Simulation summary

B2NP (P3m1) by DFT-LDA => K0 227 GPa
lithium oxychloride (Pm-3m) by DFT (PBEsol) => cell volume per atom 11.6 Å3/atom
CoCrS2Br2, 2D slab, ε_biax = +0.8% in plane by DFT (PBEsol) => net spin moment 0.50 Bohr magnetons per atom
VWCO (R3m) by PW91 (remark: doubtful: it includes the strain energy of another functional's geometry) => ΔEf -0.75 eV per atom